Calculated properties

| Compound | Space group | System | Theory | Remark | Result |
|---|---|---|---|---|---|
| cobalt metal | Fm3̄m, no. 225 | solute element Cu at the (111)-oriented free surface, with respect to substitutional Cu on a mid-terrace top-layer Co site, unreconstructed stepped (332) surface with 11.3 Å wide terraces separated by close-packed, {111}-microfaceted B steps, one Cu every 7.3 Å along the step direction | GGA-PBEsol | not checked against measurements | E_site (solute replacing Co at the step edge) -0.24 eV; substitutional site energy at a surface-layer Co position at the step bottom 0.25 eV; energy of the adatom site at the step, with the extra Co atom at its bulk chemical potential 0.04 eV; site energy as a terrace adatom (extra Co atom referenced to the bulk) 0.62 eV |
| elemental ruthenium | P6₃/mmc, no. 194 | solute element Mn at the (0001)-oriented free surface, one Mn atom for each 8.1 Å of step, square-microfaceted close-packed A step, on a non-reconstructed (011̄9) vicinal face whose terraces average 10.5 Å across and are bounded alternately by A and B steps, measured from Mn embedded mid-terrace in place of an outermost-layer Ru atom | GGA-PBEsol | not checked against measurements | E_site (solute replacing Ru at the step edge) -0.24 eV; substitutional site energy at a surface-layer Ru position at the step bottom 0.10 eV; energy of the adatom site at the step, with the extra Ru atom at its bulk chemical potential -0.18 eV; site energy as a terrace adatom (extra Ru atom referenced to the bulk) 0.86 eV |
| gold | Fm3̄m, no. 225 | Mg solute atom at an Au lattice site, coherent TB on (111),, vs. its position in the bulk host | RPBE on rescaled r2SCAN geometries (VASP) | not checked against measurements | E_seg (hexagonal stacking, 0.0 Å from the fault midplane) -0.006 eV; segregation energy in a cubic-stacked layer 2.4 Å from the fault centre -0.007 eV |
| gallium monoarsenide | F4̄3m, no. 216 | interstitial sodium at a (110) antiphase domain boundary, after lateral slip from the ideal stacking, q = +1, E − E_bulk, with E_bulk at its most stable bulk site | PBEsol on rescaled r2SCAN geometries (VASP) | not checked against measurements | site energy at 1.0 Å from the fault center with 5 Ga and 5 As neighbors -0.010 eV; site energy at 3.0 Å from the fault center with 4 Ga and 6 As neighbors -0.084 eV |